At the r2SCAN meta-GGA level, Li7O2Cl3 (I4/mmm) shows an electron effective mass of 0.58 m_e.
According to r2SCAN meta-GGA, Fe5RuIr6 (Immm) has a sizes of spin moments (with spin-orbit coupling, Fe) of 3.12 μB, a sizes of spin moments (with spin-orbit coupling, Ru) of 0.89 μB and a net spin moment (with spin-orbit coupling) of 1.80 μB per formula unit.
At the r2SCAN meta-GGA level, Ni12Al3As (P4/mmm) shows a nearest neighbours (Ni–Al) of 2.48 Å, a nearest neighbours (Ni–As) of 2.49 Å and a nearest neighbours (Ni–Ni) of 2.49 Å.
At the r2SCAN+rVV10 level, Ag2SbCl8 (C2/m) shows a colour CIELAB (L*) of 53, a colour CIELAB (a*) of 4, a colour CIELAB (b*) of 19 and a colour CIELAB (C*) of 19.